First-principles data

Task: estimate the AM05 result for a MgHg4SeTe4(100) slab [Imm2, #44] (6.8 Å slab).
Answer: conduction band minimum below the vacuum level 3.82 eV

Task: estimate the HSE06 result for the (100) surface of Cs2PbCl2At2 [I4/mmm] (11.3 Å film).
Answer: conduction band minimum below the vacuum level 2.43 eV

Task: estimate the r2SCAN+rVV10 result for an ultrathin sheet of PbSnTe2 [Amm2, #38] (3-layer) (remark: doubtful).
Answer: conduction band minimum below the vacuum level 3.23 eV

Task: estimate the r2SCAN+D3(BJ)-ATM result for a (010)-oriented surface of Cu2GeSe3 (copper germanium selenide) [Cmc21, #36] (10.1 Å slab).
Answer: conduction band minimum below the vacuum level 4.46 eV

Task: estimate the r2SCAN result for an ultrathin sheet of h-boron nitride (3-layer).
Answer: conduction band minimum below the vacuum level 1.16 eV
In experiments on BN (cubic, F-43m), the electron affinity is -0.3 eV.

Q: What does r2SCAN give for a Rb2CdZn2O4(110) slab [C2/m, #12] (13.1 Å slab)?
A: The conduction band minimum below the vacuum level is 2.06 eV.

Task: estimate the HSE06 result for a (001)-oriented surface of Hf3N4 (hafnium(IV) nitride) [C2/m, #12] (16.2 Å slab).
Answer: conduction band minimum below the vacuum level 3.81 eV

Task: estimate the HSE06 result for a MgB2C2(001) slab [Pnnm, #58] (6.9 Å slab).
Answer: conduction band minimum below the vacuum level 3.43 eV

Task: estimate the HSE06 result for a (111)-oriented surface of C (carbon) [Fd-3m, #227] (H-terminated 8.2 Å slab).
Answer: conduction band minimum below the vacuum level 0.61 eV

Q: What does PBEsol give for an In4PSb3(11-20) slab [R3m, #160] (6.7 Å slab)?
A: The conduction band minimum below the vacuum level is 4.52 eV.

Task: estimate the rVV10 result for an ultrathin sheet of Hf4TiSSe9 [Cm, #8] (1-layer-thick film).
Answer: conduction band minimum below the vacuum level 5.43 eV

Task: estimate the HSE06 result for a Cs3H2F(001) slab [Immm, #71] (6.5 Å slab).
Answer: conduction band minimum below the vacuum level 0.80 eV